tetragonal AlAu3Mn2 (110) (P4mm), d_slab = 9.5 Å by DFT (PBEsol) → surface energy 1.04 J m⁻²
monoclinic Cu4Pd (010) (C2/m), d_slab = 3.7 Å by r2SCAN+rVV10 → surface energy 2.01 J m⁻²
YRh2Ga2 (P4/nmm), (100) surface, 8.4 Å film by DFT-LDA (remark: doubtful: it includes the strain energy of another functional's geometry) → surface energy 1.68 J m⁻²
Ti4InC2P (P-6m2), (11-20) surface, 6.2 Å film by DFT-LDA (remark: doubtful: it includes the strain energy of another functional's geometry) → surface energy 2.54 J m⁻²
trigonal Co2Ir2Ru (10-10) (P-3m1), d_slab = 4.6 Å by PBEsol+SOC → surface energy 3.17 J m⁻²
anticotunnite lithia (001), d_slab = 8.7 Å by rev-vdW-DF2 (remark: doubtful: it includes the strain energy of another functional's geometry) → surface energy 0.78 J m⁻²
tetragonal SnHgCs2Te4 (100) (I-42m), d_slab = 9.0 Å by HSE06 hybrid DFT → surface energy 0.13 J m⁻²
monoclinic In2Te (001) (C2/m), d_slab = 6.2 Å by r2SCAN meta-GGA (remark: doubtful: it includes the strain energy of another functional's geometry) → surface energy 0.11 J m⁻²
MnP-type palladium monogermanide (110), d_slab = 6.1 Å by DFT (PBEsol) → surface energy 1.40 J m⁻²
orthorhombic Pd3W (100) (Pmmn), d_slab = 9.0 Å by r2SCAN meta-GGA → surface energy 2.04 J m⁻²
Au2GeBi2 (P-1), (010) surface, 6.0 Å film by HSE06 hybrid DFT (remark: doubtful: it includes the strain energy of another functional's geometry) → surface energy 0.31 J m⁻²
tetragonal CrMoW (100) (P4/nmm), d_slab = 9.1 Å by DFT-LDA (remark: doubtful: it includes the strain energy of another functional's geometry) → surface energy 3.69 J m⁻²
cubic Cu2Ti3O (001) (P4132), d_slab = 6.6 Å by r2SCAN meta-GGA → surface energy 2.19 J m⁻²
AuGa (P63/mmc), (11-20) surface, 7.7 Å film by HSE06 hybrid DFT (remark: doubtful: it includes the strain energy of another functional's geometry) → surface energy 0.83 J m⁻²
orthorhombic Au3Pd4 (010) (Immm), d_slab = 7.9 Å by MACE-MPA-0 (machine-learned potential) → surface energy 1.37 J m⁻²
hexagonal Co3IrNb2 (10-10) (P63/mmc), d_slab = 4.1 Å by MACE-MPA-0 (machine-learned potential) → surface energy 2.37 J m⁻²